Calculated properties

Task: estimate the DFT-PBEsol result for WTiSi2 (Imm2).
Answer: lattice constant a 3.085 Å, lattice constant b 7.837 Å, lattice constant c 4.766 Å, density 8.296 g/cm³, mean distance to the nearest neighbour 2.563 Å and shortest distance between two atoms 2.560 Å

Q: What does DFT-PBE give for Sn substituting for Si (next to 1 Co and 3 Ni) in CoNi3Si8 (Pmmm) (1 in 16)?
A: The lattice constant a is 3.873 Å, the lattice constant b is 5.474 Å, the lattice constant c is 7.738 Å, the mean distance from the doped site to its 4 nearest neighbours is 2.489 Å and the change in volume per atom is 3.742 %.

Task: estimate the DFT-r2SCAN result for Li-site Ni (site 2 of 3) in Li6O2ClBr (P4/mmm, no. 123) (1 out of 18).
Answer: lattice constant a 3.904 Å, lattice constant c 7.838 Å, mean distance from the doped site to its 2 nearest neighbours 1.962 Å and change in volume per atom 0.495 %

Task: estimate the DFT-PBEsol result for Si-site P (site 1 of 3) in Ge5Si3 (R3m, no. 160) (1 out of 12).
Answer: lattice constant a 3.954 Å, lattice constant c 38.59 Å, mean distance from the doped site to its 4 nearest neighbours 2.426 Å and change in volume per atom -0.121 %